First-principles data

| Formula | Space group | Case | Method | Remark | Result |
|---|---|---|---|---|---|
| dissociation step N₂H₄(ad) → 2 NH₂(ad) on Mo(321) initially covered with 1.8 × 10¹⁴ acac per cm² | - | 1.67 nm² cell, acac: acetylacetonate | harmonic transition-state theory on rev-vdW-DF2 | this method missed its lab check on clean surfaces' barriers; the layer has a lower arrangement that the search missed | log10 of the forward rate constant in s⁻¹ (200 °C) 12.5; log10 of the forward rate constant in s⁻¹ (300 °C) 12.7; log10 of the forward rate constant in s⁻¹ (400 °C) 12.9; log10 of the backward rate constant in s⁻¹ (300 °C, per site at unit coverages) -18.7 |
| SiH₃CH₃* → SiH₂CH₃* + H* on Co/Si-terminated CoSi(100) with 1.3 iPr-amd per nm² | - | 1.56 nm² cell, iPr-amd: N,N'-diisopropylacetamidinate | RPBE//rev-vdW-DF2 | it may split as it lands | activation barrier from the adsorbed reactant 0.19 eV |
| fcc Rh Σ7 (321)[-111] symmetrical tilt boundary containing Zr | - | A = 0.81 nm² per solute | DFT-r2SCAN | not checked against measurements; the host has moments that may be an artifact | free-surface segregation energy from a substitutional site in bulk Rh (negative if bound) (solute at its most stable site on either fracture surface) -0.51 eV |
| hexagonal La2O3 | P-3m1 | Si on La's site next to Y on La's site, charge 0, spin 1/2, about Cs symmetry, nucleus: La with 7 O at 2.37 to 2.83 Å, 5.2 Å from the atom with the most spin | PBEsol on HSE06 geometries | this charge is never the stable one | net spin on the atom (in its Voronoi cell) 0.057 electrons |
| TaN | P-62m, #189 | Rh substituting for Ta, most favorable crystallographically distinct site | PBEsol on r2SCAN geometries | not checked against measurements; may not be converged with the cell's size | solution energy (against bulk Rh and bulk Ta) 3.36 eV |
| hydroxylated (101) face of α-cristobalite SiO₂ with 4.9 OH nm⁻² present as single silanols | - | band of the bend of OH bonded to Si (mixed with the Si-O stretch of OH bonded to Si; motion of the slab's own bonds; 4 modes per cell) at the reacting site before the step O-H* + RuCpEt(CO)2 → O-Ru(C5H5)(CO)2* + C2H6, 1.6 nm² supercell | DFT-PBEsol | not checked against measurements | infrared intensity (per cell, field normal to the surface) 50 km/mol |
| gaseous BCl2(OH) | - | name: dichloro(hydroxy)borane | binary-encounter-Bethe (BEB) theory on G0W0 levels//ωB97X-D3(BJ) | not checked against measurements | electron energy at the peak of the ionization cross section 76 eV |
| amorphous multicomponent oxide with In, Ga and Zn cations in a mole ratio of 2:3:1 | - | O atom (bonded to 2 In and 2 Zn at 1.92 to 2.15 Å), undefected host, quenched structure no. 8 | LAK on r2SCAN geometries | such values missed their lab check; a learned potential made the glass | quadrupole coupling C_Q of ¹⁷O -2.21 MHz |
| amorphous In-Ga oxide (In:Ga = 1:1) | - | Ga atom (bonded to 4 O; 2.61 Å from the defect) at interstitial H (charge +1; as a hydroxyl; nearest metals Ga at 2.5 Å, In at 2.6 Å, Ga at 2.6 Å, Ga at 2.7 Å and In at 2.8 Å) | HSE06 on r2SCAN geometries | such values missed their lab check; a learned potential made the glass; includes a lasting rearrangement of the glass | quadrupole coupling C_Q of ⁷¹Ga 7.7 MHz |
| wurtzite ZnO | P63mc | Cu on Zn's site next to Mg on Zn's site, charge 0, spin 1/2, about C1 symmetry, nucleus: Cu with 4 O at 1.89 to 2.04 Å, part of the defect and with the most spin | DD-PBE0 on HSE06 geometries | not checked against measurements | quadrupole coupling eQVzz/h of ⁶³Cu -146 MHz |
| hexagonal GaN | - | S substituting for N adjacent to Be substituting for Ga, charge 0, atom: Ga with 3 N at 1.91 to 1.92 Å and 1 S at 2.24 Å, 2.2 Å from the defect | r2SCAN ΔSCF | such values missed their lab check, which had only other elements | core-level Ga 2p binding-energy shift (relative to the perfect crystal) 0.29 eV; initial-state part of the Ga 2p shift (relative to the perfect crystal) 0.41 eV; final-state (screening) part of the Ga 2p shift (relative to the perfect crystal) -0.12 eV |
| clean TiN(100) | - | surface Ti atom (bonded to 5 N, and to In of the adsorbate; 0.1 Å below the adsorbate-free surface's top heavy atom; one of 2 alike) beside the adsorbed product of the step InMe2* → InMe* + Me* (earlier: InMe3 dissociates at its bond to Me), at a coverage of 0.86/nm² | r2SCAN on r2SCAN+rVV10 geometries | the program warned about the relaxation's electronic state; the product may have lower forms | Bader charge of Ti (ground state) 1.76 e; Bader charge of Ti (with the core hole, counting its charge) 1.38 e; range of the initial-state Ti 2p3/2 shifts over the like atoms (highest less lowest) 0.18 eV |